First-principles data

## hydroxyl-terminated hexagonal La<sub>2</sub>O<sub>3</sub>(0001) with a surface OH density of 10.0 nm⁻², N atom (in C12H29N3Ta; bonded to 2 C and Ta; one of 2 alike) of the adsorbed product of the step O-H* + Ta(NtBu)(NEt2)3 → O-Ta(NtBu)(NEt2)2* + HNEt2, coverage 0.83 per nm²
HSE06 ΔSCF on r2SCAN+rVV10 geometries results
remark: not checked against measurements; one of several forms of this termination; the surface is metastable, as it has a lower form; the product may have lower forms; a little less sure, as it converged slowly
N 1s XPS binding-energy shift relative to the N with 2 C neighbours and one Ta neighbour in gas-phase Ta(NtBu)(NEt2)3: -1.58 eV

## β-Si3N4(0001) with 6.0 NH2 and 6.0 NH per nm², N atom (in C7H14HfN3; bonded to 2 C and Hf; accepting an H bond from N) of the adsorbed product of the step N-Hf(C5H5)(NMe2)2* + N2H4 → N-Hf(C5H5)(NMe2)(NHNH2)* + HNMe2 (earlier: HfCp(NMe2)3 binds at N-H and loses NMe2 as HNMe2), coverage 0.67 per nm²
r2SCAN ΔSCF on r2SCAN+rVV10 geometries results
remark: not checked against measurements; the product may have lower forms
core-level shift of N 1s, referenced to N bonded to 2 C and Hf in isolated HfCp(NMe2)3, mean of 3 such atoms: -1.23 eV
ΔBE_initial(N 1s) vs. N bonded to 2 C and Hf in gas-phase HfCp(NMe2)3, 3-atom mean: -0.43 eV
screening contribution to the N 1s binding-energy shift relative to N bonded to 2 C and Hf in cyclopentadienyltris(dimethylamido)hafnium vapour, averaged over 3 such atoms: -0.80 eV

## adsorbate-free Ir (111) facet, N atom (in C2H6N; bonded to 2 C, and to 2 Ir of the surface) of the adsorbed product of the step Ti(NMe2)3* → Ti(NMe2)2* + NMe2* (earlier: Ti(NMe2)4 dissociates at its bond to NMe2), coverage 0.98 per nm²
PBEsol ΔSCF on r2SCAN+rVV10 geometries results
remark: not checked against measurements; the product may have lower forms
N 1s binding energy shift with respect to N bound to 2 C and one Ti in gas-phase TDMAT (work function of the adsorbate-free surface added): 1.59 eV

## gallium mononitride (GaN), F–Li complex (F<sub>N</sub>–Li<sub>Ga</sub>), charge 0, atom: N with 3 Ga at 1.88 to 1.90 Å and 1 Li at 1.97 Å, 2.0 Å from the defect
r2SCAN ΔSCF results
remark: such values missed their lab check
N 1s binding energy shift with respect to the pristine bulk: -1.04 eV
N 1s BE shift due to initial-state effects, relative to the perfect lattice: -1.14 eV
final-state contribution to the N 1s core-level shift relative to the perfect crystal: 0.10 eV

## germanium (100) surface (2×1) whose dimers each carry one hydrogen atom and one OH group, with all the groups on the same side of the row, N atom (in C4H12NSi; bonded to 2 C and Si; accepting an H bond from O) of the adsorbed product of the step O-H* + SiH2(NEt2)2 → O-SiH2(NEt2)* + HNEt2, coverage 0.78 per nm²
PBEsol ΔSCF on r2SCAN+rVV10 geometries results
remark: not checked against measurements; the product may have lower forms
N 1s CLS relative to N bonded to 2 C and one Si in free bis(diethylamino)silane: -0.30 eV

## monoclinic zirconium(IV) oxide in P2<sub>1</sub>/c, N–Sr complex (N<sub>O</sub>–Sr<sub>Zr</sub>), charge -1, on the O site with 3 Zr at 2.05 to 2.16 Å, atom: N with 1 O at 1.53 Å, 3 Zr at 2.08 to 2.53 Å and 1 Sr at 2.68 Å, part of the defect
HSE06 ΔSCF on r2SCAN geometries results
remark: such values missed their lab check
N 1s XPS chemical shift vs. N on the O site (q = -1): 2.63 eV

## adsorbate-free Ru (0001) facet, N atom (bonded to C and W, and to 2 Ru of the surface) of intact adsorbed W(NtBu)2(NMe2)2, coverage 0.63 per nm²
r2SCAN ΔSCF on r2SCAN+rVV10 geometries results
remark: not checked against measurements; partly dissociated, with a bond stretched by over 18%; at best metastable, as a reacted form is lower
core-level N 1s binding-energy shift (relative to N bonded to C and W in gaseous W(NtBu)2(NMe2)2, after adding the adsorbate-free surface's work function): 0.05 eV
initial-state part of the N 1s shift (relative to N bonded to C and W in gaseous W(NtBu)2(NMe2)2, after adding the adsorbate-free surface's work function): 2.47 eV
final-state (screening) part of the N 1s shift (relative to N bonded to C and W in gaseous W(NtBu)2(NMe2)2, after adding the adsorbate-free surface's work function): -2.42 eV

## amorphous Al<sub>2</sub>O<sub>3</sub> surface with OH at an areal density of 7.2 nm⁻², N atom (bonded to C and W; accepting an H bond from O) of intact adsorbed W(NtBu)2(NMe2)2, coverage 0.45 per nm²
HSE06 ΔSCF on r2SCAN+rVV10 geometries results
remark: not checked against measurements; one small patch, and a learned potential made the glass; the surface is metastable, as it has a lower form; at best metastable, as a reacted form is lower
core-level N 1s binding-energy shift (relative to N bonded to C and W in gaseous W(NtBu)2(NMe2)2): 0.24 eV